- Nb3SeTe7W in Cm, Te_{i}^{0}, 36-atom supercell, elemental reference states: MACE-MPA-0 (machine-learned potential) (remark: doubtful: it includes the strain energy of another functional's geometry) formation energy 1.8 eV
- η2-AlCu, Ge_{Cu} (site 3 of 3), 1 of 15 replaced: BEEF-vdW (remark: doubtful: it includes the strain energy of another functional's geometry) substitution energy 1.8 eV
- InGa6As7 in Imm2, Be substituting for Ga (site 2 of 3), 1 in 12: SCAN+rVV10 (remark: doubtful: it includes the strain energy of another functional's geometry) substitution energy 0.6 eV
- Cd5S3Se2 in Imm2, (100) surface, 8.4 Å film: PBEsol+D3(BJ) (remark: doubtful: it includes the strain energy of another functional's geometry) surface energy 0.6 J/m²
- CaZrN2 in R-3m, neutral N vacancy, 28-atom cell, from the pure elements: r2SCAN+D3(BJ)-ATM formation energy 3.9 eV
- NaLiZnSe2 in C2/m: AM05 (remark: doubtful: it includes the strain energy of another functional's geometry) formation energy -1.0 eV per atom
- Fe2IrZr3 in P4/mmm, (110) face, 6.8 Å thick layer: LDA net magnetic moment 0.3 μB per atom
- MgTiAu4 in P4/mmm, (110) surface, 4.8 Å film: HSE06 (remark: doubtful: it includes the strain energy of another functional's geometry) surface energy 1.1 J/m²
- InNiO3 in R3c, (11-20) face, 7.8 Å thick layer: PBEsol+DMFT calculated band gap 0.0 eV
- Co3CuPt4 in P4/mmm, (110) face, 3.8 Å thick layer: GGA-PBEsol work function 5.3 eV
- Pb4SnSe2Te3 in I4mm: MACE-MPA-0 (machine-learned potential) lowest optical phonon at the zone centre (negative if imaginary) -37.75 cm⁻¹
- HfTe6TiZr in P3m1, Y_{Hf}, 1 of 4 replaced: r2SCAN+D3(BJ) substitution energy -0.8 eV
- MgSn2 in C2/m, (100) face, 9.5 Å thick layer: MS0 (remark: doubtful: it includes the strain energy of another functional's geometry) surface energy 0.5 J/m²
- KRuPb2O6 in P21/c: r²SCAN (remark: doubtful; without LO-TO splitting) highest zone-center phonon frequency 637 cm⁻¹
- Co4CuNb in F-43m, Co_{Cu}^{0}, simulation box of 24 atoms: GGA-PBEsol density of states within about 0.4 eV of the Fermi level 1.299 states/eV per atom, spin polarisation near the Fermi level -49.78 %, net spin moment of the cell 13.45 μB, largest spin moment on one atom 1.487 μB
- GaNiTa in P-62m, (10-10) face, 5.4 Å thick layer: HSE06 (remark: doubtful: it includes the strain energy of another functional's geometry) surface energy 2.9 J/m²